DFT results

formula & system & functional & work function [eV] \\
\hline
InSbTe$_3$ & two-dimensional (2D) nanosheet & DFT (r2SCAN) & 5.28 \\